Computed values

Crystal  Space group  Functional  Result  expt.
Cs3Cr2SnCl9  C2  r²SCAN+U+rVV10  hole effective mass along b 0.70 mₑ; effective mass of holes at 7° to the c-axis 0.86 mₑ; hole mass 7° off the bc-plane normal 1.9 mₑ  -
HfZrMnCu  F-43m  r²SCAN  NN Hf–Cu separation 2.77 angstrom; NN Zr–Mn separation 2.77 angstrom  -
CuTiTeO6  C2/c  r²SCAN+U  avg. Bader charge (Cu) 1.35 e; avg. Bader charge (Ti) 2.39 e; avg. Bader charge (Te) 3.44 e; avg. Bader charge (O) -1.20 e  -
Zn2P3Cl  C2/c  r²SCAN  CBM effective mass 0.43 mₑ  -
Ba2Pd4Zn3In  P-4m2  r²SCAN  Ba 5p PDOS per atom integrated over occupied states 6.0; occupied Ba 5p band center relative to the Fermi level -13.55 eV; Pd 4d PDOS per atom integrated over occupied states 9.6; occupied Pd 4d band center relative to the Fermi level -2.93 eV; Zn 3d PDOS per atom integrated over occupied states 10; occupied Zn 3d band center relative to the Fermi level -7.27 eV  -
SrRh2GaSi  P4/nmm  r²SCAN  NN Rh–Si separation 2.42 angstrom; NN Rh–Ga separation 2.55 angstrom; NN Sr–Rh separation 3.18 angstrom  -
AcNiRhO6  P312  r²SCAN+U  calculated E_g^dir 0.57 eV; calculated band gap in the presence of spin-orbit coupling 0.40 eV  -
Ho(NO3)3  P2_1/c  r²SCAN+rVV10  m_h* along c 7.3 mₑ; hole effective mass along b 13 mₑ; m_h* normal to the bc plane 32 mₑ  -
Sc4PdZn3  P4/mmm  r²SCAN  400–700 nm absorption cross section per volume of a sphere in water in the small-particle limit 21 μm²/μm³; 700–1350 nm absorption cross section per volume of a sphere in water in the small-particle limit 8.0 μm²/μm³  -
Ag4In3Sn2  C2/m  r²SCAN  avg. Bader charge (Ag) -0.30 e; avg. Bader charge (In) 0.32 e; avg. Bader charge (Sn) 0.11 e  -
C8H18Br4Si2  P-1  r²SCAN+rVV10  dE_g/dP -86.4 meV/GPa; calculated ∂E_g/∂(ln V) 0.84 eV; calculated volume deformation potential of the minimum direct band gap 0.77 eV; bulk modulus 9.7 GPa  -
Na3Co3MnO8  R-3m  r²SCAN+U  ΔE_hull 8 meV atom⁻¹; density 4.75 g/cm3  -
LiI  P63/mmc  r²SCAN+rVV10  principal component of the electric field gradient at the lithium site 0.00 ×10²¹ V/m²; principal component of the electric field gradient at the iodine site 0.29 ×10²¹ V/m²; η of the EFG at I 0.00; absolute value of the nuclear quadrupole coupling constant of iodine 4.75 MHz; highest nuclear quadrupole resonance frequency of iodine 1.43 MHz  -
Pd6Zn2Si  P-62m  r²SCAN  volume 14.3 Å³ per atom  -
Y5Zn  C2/m  r²SCAN  elastic tensor component C11 78.7 GPa; elastic tensor component C12 27.4 GPa; elastic tensor component C13 19.3 GPa; elastic tensor component C22 87.2 GPa; elastic tensor component C23 29.4 GPa; elastic tensor component C33 70.9 GPa  -
Sc2Ru5ZnB2  P4/mbm  r²SCAN  enthalpy of formation -0.50 eV per atom  -
C10H13NO3  P-1  r²SCAN+rVV10  CBM effective mass 9.30 mₑ  -
C7H10N6O8  C2/c  r²SCAN+rVV10  CBM effective mass 5.30 mₑ  -
Rb2CePd3S6  Fmmm  r²SCAN+rVV10 shifted to the HSE06 gap  index of refraction for a-polarized light (589 nm) 3.68; RI at 589 nm (along b) 2.94; RI at 589 nm (along c) 3.94  -
BaLaZn10  Pmmm  r²SCAN  ρλ product along the least favorable axis 22.9 ×10⁻¹⁶ Ω m²  -
RbK2Cu3P2  R-3m  r²SCAN  principal component of the electric field gradient at the phosphorus site -0.113 ×10²¹ V/m²; η of the EFG at P 0.00  -
MoGe2  Pnma  r²SCAN  rigidity modulus 124 GPa; elastic modulus (E) 301 GPa; Poisson ratio (ν) 0.21; density 8.50 g/cm3; bulk modulus 172 GPa; elastic anisotropy (universal index) 0.06  MoGe2 (β, MoSi2 type, I4/mmm): density 8.91 g/cm³ (calculated from X-ray cell)
lukkulaisvaaraite (Ag2Pd14Te9)  -  r²SCAN  principal component of the electric field gradient at the silver site -5.06 ×10²¹ V/m²; η of the EFG at Ag 0.00  -
Ba2FeMoO6  Immm  r²SCAN+U  m_e* (DOS) 1.6 mₑ; N_c at 300 K 5.2e+19 cm⁻³; separation between the lowest conduction band and the next one of the same spin 0.38 eV; hole effective mass 3.4 mₑ; hole density-of-states effective mass 5.3 mₑ; effective density of states in the valence band at 300 K 3.1e+20 cm⁻³  -